Calculations on H_i near the a-HfO₂/a-In₃GaZn₂O₈ interface (z = 3.0 Å into a-In₃GaZn₂O₈ (z = 0 at interface 1), nearest bonded atoms 1 O at q = +1, 1 Ga and 1 In at q = -1) with HISS (remark: one site in one model; one charge is only metastable; the same calculation in HSE06 missed its lab check) yield an E(+1/0) − E_V, with E_V of amorphous In₃GaZn₂O₈ of 5.81 eV.
Calculations on an O vacancy with added 2 H near the interface of amorphous Al2O3 on amorphous In3GaZn2O8 (5.2 Å into the amorphous Al2O3 from interface 1) with DFT (r2SCAN) (remark: one site in one model; a metastable level in HSE06; the same calculation in HSE06 missed its lab check) yield an E(+1/0) − E_V, with E_V of amorphous In₃GaZn₂O₈ of 0.67 eV.